Computed values

Co1 Pt4, film, in (10-11) orientation,, parent-cubic {733} orientation, thickness of about 7 Å, with replacement of the outermost platinum by iridium / HSE (remark: doubtful) / work function: 5.24 eV
Mg1 Ni2 Si2 Y1 in P-3m1, (10-10) surface plane, film 7.0 angstroms in thickness / HSE / work function: 4.69 eV
Al2 Mo2 Ti1, film, in (100) orientation,, approximately 10 Å thick, indexed in the ordered unit cell, with Pt on the outermost Al sites / optB88-vdW / work function: 4.12 eV
Ni1 Se4 V2 in C2/m, (0 1 0) surface plane, film 8.3 angstroms in thickness / LDA / work function: 5.05 eV
O3 Sc1 V1 in Pnma, (0 0 1) surface plane, film 10.0 angstroms in thickness / GGA-PBEsol / work function: 3.44 eV
Cu1 Pt4 Sn1 in C2/m, (1 0 0) surface plane, film 8.8 angstroms in thickness / BEEF-vdW / work function: 5.26 eV
Al4 Np1 in Imma, (1 0 0) surface plane, film 4.4 angstroms in thickness / r²SCAN (remark: not the ground state) / work function: 3.57 eV
NbSn in Cmcm, (001) surface, 4.4 Å film / MS-PBEl / work function: 4.05 eV
TaMo5 in P-3m1, (11-20) surface, 8.9 Å film / GGA-PBEsol / work function: 4.68 eV
Pd2Te, (001) film, about 12 Å thick, with Ag for the outermost Pd / HSE / work function: 3.66 eV
ordered Sb2S0.5Te2.5, point defect S_Sb^0 (site 3 of 4) in a sheet, supercell of 20 atoms / TASK (remark: doubtful) / work function: 4.90 eV
Ti2AlC in R3m, (11-20) surface, 6.1 Å film / HSE / work function: 3.09 eV